α-quartz silica [P3₂21, #154], pair made of an Al-for-Si substitution and a vacant O site, charge 0, spin 1/2, about C1 symmetry, nucleus: Si with 3 O at 1.60 to 1.61 Å, with the most spin / HSE06 (remark: this charge is never the stable one; the isotropic part lacks core polarization) / ²⁹Si a_iso: -712 MHz / axial component b of the ²⁹Si hyperfine tensor (A∥ = a + 2b): -45.1 MHz